DFT results

Task: estimate the r²SCAN+rVV10 result for the reaction Y(MeCp)3 → C18H20Y* + H* (by C-H scission; Y(MeCp)3 = tris(methylcyclopentadienyl)yttrium) at a full inhibitor layer of aniline (bound by aniline → C6H6N* + ½ H2; 2.7 per nm²) on bare W(110) (1.48 nm² cell) (remark: the inhibitors move aside, over an unknown barrier).
Answer: reacting C-H distance at the transition state 1.64 Å, reacting H-W distance at the transition state 2.05 Å and reacting C-W distance at the transition state 2.69 Å

Task: estimate the r²SCAN+rVV10 result for the reaction Ru(EtCp)2 → C14H17Ru* + H* (by C-H scission; Ru(EtCp)2 = bis(ethylcyclopentadienyl)ruthenium) at a full inhibitor layer of 1,3-diisopropylimidazol-2-ylidene (bound by IiPr → IiPr*; 1.3 per nm²) on clean Cu(111) (1.48 nm² surface unit cell).
Answer: reacting C-H distance at the transition state 1.74 Å, reacting H-Cu distance at the transition state 1.63 Å and reacting C-Cu distance at the transition state 2.03 Å

Q: What does r²SCAN+rVV10 give for the reaction Hf(NMe2)4 → C8H23HfN4* + H* (by C-H scission; Hf(NMe2)4 = tetrakis(dimethylamido)hafnium) at a full inhibitor layer of aniline (bound by aniline → C6H6N* + ½ H2; 3.3 per nm²), less one molecule per cell, on clean Ru(10-10) (0.92 nm² surface unit cell) (remark: r2SCAN+rVV10's magnetism here may be an artefact)?
A: The reacting C-H distance at the transition state is 1.18 Å, the reacting H-Ru distance at the transition state is 2.61 Å and the reacting C-Ru distance at the transition state is 2.38 Å.

Task: estimate the r²SCAN+rVV10 result for the reaction Hf(NMe2)4 → C8H23HfN4* + H* (by C-H scission; Hf(NMe2)4 = tetrakis(dimethylamido)hafnium) at a full inhibitor layer of (dimethylamino)trimethylsilane (bound by SiMe3(NMe2) → SiC5H14N* + ½ H2; 2.0 per nm²), less one molecule per cell, on clean Rh(111) (0.99 nm² surface unit cell) (remark: r2SCAN+rVV10's magnetism here may be an artefact).
Answer: reacting C-H distance at the transition state 1.51 Å, reacting H-Rh distance at the transition state 1.61 Å and reacting C-Rh distance at the transition state 2.32 Å